Calculated properties

Within MACE-MPA-0 (machine-learned potential), a (0 1 0)-oriented surface of Mg$_2$Zn$_3$S$_4$Se (space group Cm, no. 8) (5.9 Å thick film) is found to have a surface energy of 0.48 J/m2.